r2SCAN meta-GGA predicts that Be1 Ge1 P2 (space group Pna2₁, no. 33) has a cell volume per atom of 17.5 A^3/atom.